Computed values

Compound; Space group; System; Theory; Atomic volume [Å^3/atom]
intermetallic Ni3In; P63/mmc; (11-20) biaxial strain, ε = +3%; N12; 13.0